Computed values

- C2H4N2O2 (P2_1/c): GW (G0W0 from HSE06) theoretical E_gap 6.73 eV
- TlMnF3 (Pm-3m), -2% uniaxial deformation along [001]: HSE theoretical E_gap 4.16 eV
- PbCd2SeTe2 (P3m1), at 0.5 GPa: GGA-PBEsol theoretical E_gap 0.42 eV
- Mo2Co3Si4 (Imm2), under biaxial strain of +1.2% in the (001) plane: r²SCAN theoretical E_gap 0.00 eV